Simulation summary

AgMg3Zn2 [Amm2] was studied in vdW-DF3-opt2, where its ΔEf equals -0.10 eV atom⁻¹.